r²SCAN+SOC gives the (100) surface of CaPtGeSi2 (space group I4mm) (8.5 Å film) (remark: doubtful) an average DOS within approximately ±0.2 eV of the Fermi level of 0.344 states/eV per atom. r2SCAN gives Co5Ta4 (space group I4/mmm, tetragonal) an average DOS within approximately ±0.2 eV of the Fermi level of 0.961 states/eV per atom.